Task: estimate the r2SCAN result for Rb$_{3}$Cu$_{2}$InF$_{9}$ [C2/m].
Answer: volume magnetization μ$_{0M}$ 0.051 T and DOS spin polarization at E$_{F}$ -100 %

Q: What does r2SCAN give for RhPt$_{7}$Cu$_{4}$ [P$\bar{3}$m1]?
A: The volume magnetization μ$_{0M}$ is 0.076 T and the DOS spin polarization at E$_{F}$ is -5 %.

Task: estimate the r2SCAN result for YCo$_{6}$Zn$_{6}$ [Immm].
Answer: volume magnetization μ$_{0M}$ 0.58 T and DOS spin polarization at E$_{F}$ 27 %

Task: estimate the r2SCAN result for Y12Co6Ni [Im-3].
Answer: volume magnetization μ$_{0M}$ 0.006 T and DOS spin polarization at E$_{F}$ 52 %

Task: estimate the r2SCAN+rVV10 result for Gd2(C3H2O6)3·6H2O [R32].
Answer: volume magnetization μ$_{0M}$ 0.30 T

Task: estimate the r2SCAN result for Sr$_{3}$LaMg$_{4}$ [P4/mmm].
Answer: volume magnetization μ$_{0M}$ 0.018 T and DOS spin polarization at E$_{F}$ 2 %

Task: estimate the r2SCAN+rVV10 result for Cs$_{2}$NaYbI$_{6}$ [Fm$\bar{3}$m].
Answer: volume magnetization μ$_{0M}$ 0.025 T and DOS spin polarization at E$_{F}$ -61 %

Task: estimate the r2SCAN result for Ce$_{2}$O$_{2}$Te [I4/mmm].
Answer: volume magnetization μ$_{0M}$ 0.22 T

Q: What does r2SCAN+U give for Ba2LaWO6 [P21/c]?
A: The volume magnetization μ$_{0M}$ is 0.073 T.

Task: estimate the r2SCAN+U result for Mn$_{3}$O$_{2}$F$_{4}$ [C2].
Answer: volume magnetization μ$_{0M}$ 1.45 T

Q: What does r2SCAN give for YMgZr$_{2}$Ir$_{4}$ [R$\bar{3}$m]?
A: The volume magnetization μ$_{0M}$ is 0.077 T and the DOS spin polarization at E$_{F}$ is 43 %.

Task: estimate the r2SCAN+rVV10 result for VPoS$_{2}$ [C2/m].
Answer: volume magnetization μ$_{0M}$ 0.14 T and DOS spin polarization at E$_{F}$ 51 %